formula, space group, functional, shortest distance from N to its first shell of neighbours [Å], longest distance from N to its first shell of neighbours [Å]
monoclinic ordered Sc₀.₇₅In₀.₂₅N, C2/c, DFT (r2SCAN), 2.207, 2.329
monoclinic C₄H₃BrN₂, P2₁/c, r2SCAN+D3(BJ), 1.331, 1.335
HfZr3N4, C2/m, DFT (r2SCAN), 2.234, 2.322